DFT results

1. amorphous SiO₂ with 4.1 OH per 100 Å² of surface, reaction pyrrole → NC4H4* + H* (by N-H scission, opening one of the surface's Si-O bonds), 1.45 nm² cell: HSE06-D3(BJ)//r2SCAN+rVV10 (remark: not checked against measurements; one patch of a glass that a learned potential made; the slab has a lower form) adsorbed-product state energy with respect to the isolated reactants -0.01 eV
2. aqueous acidic Si–N hydrolysis in a silicon nitride cluster model (ring Si(OH)₂NH(SiH₂NH)₃, site Si(OH)₂-NH, acid H₃O⁺), 3 further explicit waters, etchant at 1 mol/L, associative path: r2SCAN-D4/SMD//B3LYP-D4 (remark: this method missed its lab check) free energy of the pre-reaction complex with respect to the isolated reactants at 25 °C 15.9 kJ/mol, first transition-state free energy referenced to the reactants at infinite separation (silicon–oxygen bond formation, 25 °C) 41.0 kJ/mol, free energy of intermediate 1 (adduct) at 25 °C with respect to the separated reactants 36.2 kJ/mol, ΔG of the second intermediate vs. separated reactants (adduct, 25 °C) 38.9 kJ/mol, ΔGPC relative to isolated reactants (T = 25 °C) -35.9 kJ/mol
3. free-standing (100) slab of polar orthorhombic (Pca21) Hf₀.₅Zr₀.₅O₂ with 6 cation layers, polar axis c, Hf and Zr in alternate planes, at -1.5% biaxial strain, bare: LDA on r2SCAN+rVV10 geometries (remark: not checked against measurements) γ_surf (mean of both faces, relative to the equally strained crystal) 1.85 J m⁻², total energy minus that of the strain-free bulk P21/c structure 517.0 meV per cation, energy of the corresponding bulk at the same strain with respect to unstrained monoclinic (P21/c) bulk 41.3 meV per cation, ΔE_vac (P+ surface minus P− surface) -0.17 eV
4. the gas-phase dissociative electron attachment e⁻ + HfCl3(OtBu) → HfCl2(OtBu) + Cl⁻: PBE0-D3(BJ)//ωB97X-D3(BJ) (remark: not checked against measurements) thermochemical threshold at 0 K 1.74 eV
5. neutral complex [VO(HO₂)(O₂)(H₂O)] in water, roughly pentagonal pyramidal, singlet, ligand bound by 3 O and 1 OH, protonated at coordinated O; ligand, in any protonation state: peroxide: B3LYP-D4/C-PCM with no outer waters O–H bond length for the most positively charged H 0.983 angstrom, zero-point energy 139.4 kJ/mol, CN_V 6
6. Cu (111), bare, tetrakis(tert-butoxo)hafnium adsorbed on a full inhibitor layer of butanethiol (bound by BuSH → C4H9S* + ½ H2; 6.1 per nm²), less one molecule per cell,, 1.48 nm² cell: optB88-vdW//r2SCAN+rVV10 (remark: not checked against measurements) molecular adsorption energy, E(surface + molecule) − E(surface) − E(molecule) -1.23 eV
7. dissociative attachment process e + TeOF₃ → O + TeF₃⁻ in the gas phase: B2GP-PLYP-D3(BJ)//ωB97X-D3(BJ) (remark: not checked against measurements) thermochemical threshold at 0 K -0.16 eV
8. reaction Ru(CO)₄(N₂)(g) → Ru(CO)₃(N₂)(g) + CO(g): ωB97M-V//ωB97X-D3(BJ) (remark: not checked against measurements) bond strength (BDE, 0 K) 1.11 eV
9. C [Fd-3m], N on C's site, charge 0, spin 1/2, about C3v symmetry, nucleus: N with 3 C at 1.47 Å, part of the defect, 2.04 Å from the atom with the most spin: hybrid DFT (HSE06) ¹⁴N HFC principal value Aii (lowest in magnitude) 71.4 MHz, nitrogen-14 hyperfine interaction tensor eigenvalue with the middle absolute value 71.4 MHz, largest-magnitude principal component of the nitrogen-14 hyperfine interaction 104 MHz, part of the ¹⁴N hyperfine constant a_iso due to core-electron spin polarization -9.92 MHz
10. SiF₄* ⟶ SiF₃* + F* at the Ni-terminated (100) facet of δ-phase Ni₂Si (lattice constants b < a < c): RPBE//rev-vdW-DF2 transition-state energy referenced to the vapor-phase reactant 1.24 eV
11. amorphous HfO₂ with 6.7 OH per 100 Å² of surface, reaction O-H* + Ru(EtCp)2 → O-Ru(EtCp)* + EtCpH (Ru(EtCp)2 = bis(ethylcyclopentadienyl)ruthenium) at a full inhibitor layer of trimethoxy(propyl)silane (bound by Si(nPr)(OMe)3 + H* → SiC5H13O2* + CH4O; 2.5 per nm²), less one molecule per cell,, 1.19 nm² cell: optB88-vdW//r2SCAN+rVV10 (remark: not checked against measurements; a surface atom is drawn up, over an unknown barrier; one patch of a glass that a learned potential made) adsorbed-product state energy with respect to the isolated reactants 1.11 eV
12. gaseous Ir(NMe2)⁻, doublet, anion of: (dimethylamido)iridium: ωB97X-D3(BJ) distance between Ir and N 1.941 angstrom